DFT results

compound & space group & system & method & remark & result \\
\hline
ScTi2O5 & C2/c & - & r2SCAN meta-GGA & the magnetic order is undecided & site magnetic moment (max.) 0.34 μ_B; magnetic polarization J 0.13 T; absolute value of the spin polarization at E_F 100 %; E(lowest non-FM order) − E(FM) 3 meV per magnetic atom \\
tetragonal TaVO4 & I41md & - & r2SCAN+U & - & E_f -2.96 eV per atom \\
tetragonal VMo2O6 & P42/mnm & - & r2SCAN+U & - & V/N 11.0 Å^3/atom \\
La4Ir2I3 & P-3m1 & - & r2SCAN+rVV10 & - & magnetic moment per atom 0.00 Bohr magnetons per atom \\
monoclinic K3Bi2 & C2/c & (10-1) surface & r2SCAN+rVV10 & - & work function Φ 3.45 eV \\
triclinic Zn8SbO5(BO3)2(OH)3 & P1 & spin polarization neglected & r2SCANh & - & E_f -1.69 eV per atom \\
orthorhombic La2CuO4 & Cmce & neutral vacancy on the oxygen sublattice & r2SCAN meta-GGA & - & change in total cell magnetization due to one vacancy 0.00 μ_B \\
tetragonal Fe15GaGe4 & P4/mmm & (111) surface & r2SCAN meta-GGA & - & surface energy 2.10 J/m2 \\
orthorhombic SrYCuTe3 & Cmcm & - & r2SCAN+rVV10 & another defect is cheaper & formation energy of the most stable exchange antisite pair 1.22 eV \\
LaUO4 & R-3m & - & r2SCAN meta-GGA & - & bulk modulus B_0 182 GPa \\
rhombohedral As3Se4 & R-3m & (0001) surface & r2SCAN+rVV10 & - & work function Φ 4.53 eV \\
La3Nb2N6 & I4/mmm & (103) surface & RPBE & - & RPBE adsorption energy of CO -1.42 eV \\
hexagonal KSnAs & P63mc & - & r2SCAN+rVV10 & - & volumetric mass density 4.15 g cm⁻³; energy relative to competing phases -37 meV per atom; E_coh 2.97 eV per atom \\
tetragonal CuCd2InSe4 & I-42m & (101) surface & r2SCAN+rVV10 & - & surface energy 0.56 J/m2 \\
cubic MnPt7 & Fm-3m & - & r2SCAN+rVV10 & - & modulus of rigidity (G) 77 GPa; Young's modulus 211 GPa \\
U2RhGa3 & Cm & - & r2SCAN meta-GGA & - & average vacancy-set energy 1.29 eV \\